Computed values

At the DFT (r2SCAN) level, CsNa3P4O12·4H2O in No. 44 shows a number of electrons in occupied 5p states per Cs atom of 6.0, an occupied Cs 5p band center relative to the valence band maximum of -5.53 eV, a number of electrons in occupied 1s states per H atom of 0.4, an occupied H 1s band center relative to the valence band maximum of -5.94 eV, a number of electrons in occupied 3p states per P atom of 1.2 and an occupied P 3p band center relative to the valence band maximum of -5.22 eV.
At the r²SCAN+rVV10 level, Ag2Br4CuRb in No. 31 shows a number of electrons in occupied 4p states per Rb atom of 6.0, an occupied Rb 4p band center relative to the valence band maximum of -10.93 eV, a number of electrons in occupied 4d states per Ag atom of 9.9, an occupied Ag 4d band center relative to the valence band maximum of -3.37 eV, a number of electrons in occupied 3d states per Cu atom of 9.9 and an occupied Cu 3d band center relative to the valence band maximum of -0.69 eV.
At the DFT (r2SCAN) level, Co5Ga4Ti in No. 123 shows a number of electrons in occupied 3d states per Ti atom of 2.9, a barycentre of the filled part of the Ti 3d band referenced to the Fermi energy of -2.79 eV, a number of electrons in occupied 3d states per Co atom of 7.9, a barycentre of the filled part of the Co 3d band referenced to the Fermi energy of -2.12 eV, a number of electrons in occupied 4s states per Ga atom of 1.1 and a barycentre of the filled part of the Ga 4s band referenced to the Fermi energy of -7.75 eV.
At the DFT (r2SCAN) level, BaIn2LaPd4 in No. 187 shows a number of electrons in occupied 5p states per Ba atom of 6.0, a barycentre of the filled part of the Ba 5p band referenced to the Fermi energy of -13.77 eV, a number of electrons in occupied 5d states per La atom of 2.0, a barycentre of the filled part of the La 5d band referenced to the Fermi energy of -2.54 eV, a number of electrons in occupied 4f states per La atom of 0.2 and a barycentre of the filled part of the La 4f band referenced to the Fermi energy of -2.46 eV.
At the DFT (r2SCAN) level, BiO6PtSb in No. 163 shows a number of electrons in occupied 5s states per Sb atom of 0.7, an occupied Sb 5s band center relative to the valence band maximum of -8.48 eV, a number of electrons in occupied 5p states per Sb atom of 1.0, an occupied Sb 5p band center relative to the valence band maximum of -5.54 eV, a number of electrons in occupied 2p states per O atom of 5.0 and an occupied O 2p band center relative to the valence band maximum of -3.67 eV.
According to DFT (r2SCAN), IrMn6Ru in No. 83 has a number of electrons in occupied 3d states per Mn atom of 5.6, a barycentre of the filled part of the Mn 3d band referenced to the Fermi energy of -3.29 eV, a number of electrons in occupied 4d states per Ru atom of 7.7, a barycentre of the filled part of the Ru 4d band referenced to the Fermi energy of -2.38 eV, a number of electrons in occupied 5d states per Ir atom of 8.2 and a barycentre of the filled part of the Ir 5d band referenced to the Fermi energy of -3.21 eV.
At the r²SCAN+rVV10 level, IrMnTe4 in No. 10 shows a number of electrons in occupied 5p states per Te atom of 4.2 and a barycentre of the filled part of the Te 5p band referenced to the Fermi energy of -3.26 eV.
According to DFT (r2SCAN), C3Fe3V4Y2 in No. 15 has a number of electrons in occupied 4d states per Y atom of 2.3, a barycentre of the filled part of the Y 4d band referenced to the Fermi energy of -2.58 eV, a number of electrons in occupied 3d states per V atom of 3.8, a barycentre of the filled part of the V 3d band referenced to the Fermi energy of -2.32 eV, a number of electrons in occupied 3d states per Fe atom of 6.7 and a barycentre of the filled part of the Fe 3d band referenced to the Fermi energy of -2.56 eV.